At the TASK level, In on P's site near the interface of Al2O3 on In-terminated InP(001) (4.7 Å into the InP from interface 2, the lower cation-terminated (001) face of InP against Al2O3, at a site bonded to 4 In) (remark: one site in one model; includes a wider rearrangement of the stack; not converged with the cell's size; the same calculation in HSE06 missed its lab check) shows a Fermi level position above the InP VBM where the stable charge state changes between +4 and +3 of 0.00 eV and a Fermi level position above the InP VBM where the stable charge state changes between +3 and +2 of 0.17 eV.
According to TASK, interstitial H near the HfO2/In-terminated InP(001) interface (1.3 Å into the InP from interface 2, the lower cation-terminated (001) face of InP against HfO2, bonded to 1 O at charge +1, bonded to 1 Hf + 1 In at charge -1) (remark: one site in one model; a metastable level in HSE06; its depth differs with its charge; the same calculation in HSE06 missed its lab check) has a Fermi level position above the InP VBM where the stable charge state changes between 0 and -1 of 0.61 eV.